First-principles data

Within rev-vdW-DF2, adsorbed CH₃CO on Al-terminated NiAl(100) (remark: this method missed its lab check) is found to have a formation energy (against CH4(g), H2O(g) and H2(g)) of 0.31 eV.